DFT results

| Compound | Space group | System | measured | Functional | Remark | Formation energy [eV per atom] |
|---|---|---|---|---|---|---|
| ordered Ge0.8Sn0.2Te | Immm, orthorhombic | - | - | PET-OMAD-S (machine-learned potential) | - | -0.13 |
| IrMo2Nb | P42/mmc, tetragonal | - | - | SevenNet-l3i5 (machine-learned potential) | - | -0.32 |
| SrY3Zn2 | P4/mmm | - | - | revTPSS | doubtful: it includes the strain energy of another functional's geometry | -0.14 |
| CW | Cmcm, orthorhombic | - | CW (P-6m2): formation enthalpy = -37.7 kJ/mol (298 K) | DFT-PBEsol | - | 0.32 |
| Ta5NbC2N4 | Amm2 | - | - | DFT-r2SCAN | - | -1.05 |
| HfPdPtY | F-43m, cubic | - | - | MACE-MPA-0 (machine-learned potential) | - | -0.88 |
| AlCWZr | P-3m1, trigonal | - | - | BEEF-vdW | - | -0.32 |
| AlNbO4 | I-4m2 | started as Imm2 | - | DFT-PBEsol | - | -2.82 |
| Ca4ScSe6Y | C2/m, monoclinic | - | - | WC | doubtful: it includes the strain energy of another functional's geometry | -2.02 |
| CuSiO3 | Pmma | - | - | HSE06+D3(BJ) | not the ground state | -2.01 |
| ordered Ag2AuTa0.5Nb0.5Se2S2 | Pmm2, orthorhombic | - | - | DFT-PBEsol | - | -0.40 |
| ITeY | P4/nmm, tetragonal | - | - | DFT-r2SCAN | - | -1.40 |
| C4Mo3Ti | Cmmm, orthorhombic | - | - | DFT-r2SCAN | - | -0.25 |
| ordered MoGe0.5Sn0.5 | R-3m, rhombohedral | - | - | PET-OMat-S (machine-learned potential) | - | 0.75 |
| ordered NbAs0.5P0.5 | Pc, monoclinic | - | - | DFT-r2SCAN | - | -0.94 |
| CCdN2 | I-42d, tetragonal | - | - | PET-OMat-S (machine-learned potential) | - | 0.02 |
| MgCo3Al2 | P4/mmm | - | - | PET-OMat-S (machine-learned potential) | - | -0.36 |
| BCuHgO4Zn | I-4, tetragonal | - | - | MS1 | doubtful: it includes the strain energy of another functional's geometry | -1.16 |
| Hg2Zn6S5Se3 | P3m1 | - | - | DFT-HSE06 | doubtful: it includes the strain energy of another functional's geometry | -0.74 |
| O9Te4 | R-3, rhombohedral | - | - | DFT (LDA) | doubtful: it includes the strain energy of another functional's geometry | -1.34 |
| Ag2BaLaSb2 | P-3m1, trigonal | - | - | WC | - | -0.78 |
| BBeGa | F-43m, cubic | - | - | DFT-PBEsol | - | 0.15 |
| NaSTeY | Cmmm, orthorhombic | - | - | r2SCAN-L | - | -1.72 |
| N3Sc2Y | Pmmn, orthorhombic | - | - | DFT (LDA) | - | -2.22 |